DFT results

Au5SnSb (P4/mmm)
functional: SCAN
remark: doubtful: it includes the strain energy of another functional's geometry
ΔHf: 0.02 eV atom⁻¹

Co₃Pd₂ (P-3m1, no. 164)
functional: BEEF-vdW
remark: doubtful: it includes the strain energy of another functional's geometry
ΔHf: 0.11 eV atom⁻¹

ZrAl₆ (C2/m, no. 12)
functional: PET-OMAD-S (machine-learned potential)
ΔHf: -0.12 eV atom⁻¹

RbRuS₂ (C2/c, no. 15)
functional: PBEsol
ΔHf: -0.68 eV atom⁻¹

Hg3Pb2S2Te3 (Cm)
functional: MACE-MPA-0 (machine-learned potential)
ΔHf: -0.21 eV atom⁻¹

MnAl2B2 (P4/mbm)
functional: SevenNet-0 (machine-learned potential)
ΔHf: -0.31 eV atom⁻¹

ZrTi₂Se₆ (P-31m, no. 162)
functional: rev-vdW-DF2
ΔHf: -1.21 eV atom⁻¹

Hf₅C₄Se (R-3m, no. 166)
functional: PBEsol
ΔHf: -1.05 eV atom⁻¹

Nb₆ZnBi₂ (P-62m, no. 189)
functional: r2SCAN
ΔHf: 0.12 eV atom⁻¹

Cu₄InGaAl₂S₈ (Amm2, no. 38)
functional: WC
remark: doubtful: it includes the strain energy of another functional's geometry
ΔHf: -0.69 eV atom⁻¹

Cd₃Zn₂STe₄ (Cm, no. 8)
functional: PET-OMat-S (machine-learned potential)
ΔHf: -0.49 eV atom⁻¹

Ti4IrNi3 (R-3m)
functional: SOGGA
ΔHf: -0.51 eV atom⁻¹